{"compound": "Ba5NiBi2", "space_group": "Pbam", "method": "r²SCAN", "remark": "the magnetic order is undecided", "magnetization M [μ_B/atom]": 0.1}
{"compound": "HfGaAl2", "space_group": "P4/mmm", "method": "r²SCAN", "magnetization M [μ_B/atom]": 0.0}
{"compound": "Sc5Ti4Pt18", "space_group": "F-43m", "method": "r²SCAN", "remark": "the magnetic order is undecided", "magnetization M [μ_B/atom]": 0.0}
{"compound": "Rb2CoSe2", "space_group": "Ibam", "method": "r²SCAN+rVV10", "magnetization M [μ_B/atom]": 0.0}
{"compound": "Mn9Bi8", "space_group": "P-6m2", "method": "r²SCAN", "magnetization M [μ_B/atom]": 1.7}
{"compound": "Yb4Ir7As6", "space_group": "Im-3m", "method": "r²SCAN", "remark": "the magnetic order is undecided", "magnetization M [μ_B/atom]": 0.1}
{"compound": "YSnI5", "space_group": "C2/m", "method": "r²SCAN", "magnetization M [μ_B/atom]": 0.0}
{"compound": "Ag3SiO4", "space_group": "C2/c", "method": "r²SCAN", "remark": "the magnetic order is undecided", "magnetization M [μ_B/atom]": 0.1}
{"compound": "CoNi3Ga4", "space_group": "Im-3m", "method": "r²SCAN", "magnetization M [μ_B/atom]": 0.2}
{"compound": "Sc2Sn3Br12", "space_group": "Ia-3d", "method": "r²SCAN+rVV10", "magnetization M [μ_B/atom]": 0.0}
{"compound": "La5YTi6Sb6O36", "space_group": "C2", "method": "HSE", "magnetization M [μ_B/atom]": 0.0}
{"compound": "Pt33Te31", "space_group": "R3m", "method": "r²SCAN+rVV10", "magnetization M [μ_B/atom]": 0.0}
{"compound": "MgNi2Ge", "space_group": "Fm-3m", "method": "r²SCAN", "magnetization M [μ_B/atom]": 0.0}
{"compound": "Zn2SnSiN4", "space_group": "Pmn2_1", "method": "r²SCAN", "magnetization M [μ_B/atom]": 0.0}
{"compound": "Li2MgSiTe4", "space_group": "I-4", "method": "r²SCAN+rVV10", "magnetization M [μ_B/atom]": 0.0}
{"compound": "Tm2MgCS2", "space_group": "P-3m1", "method": "r²SCAN+rVV10", "remark": "4f moments left out", "magnetization M [μ_B/atom]": 0.0}